Q: What does PET-MAD-S 1.6 (machine-learned potential) give for Be1 Cd3 S1 Se3 (P3m1) (remark: without LO-TO splitting)?
A: The highest Γ-point phonon frequency is 544 cm⁻¹.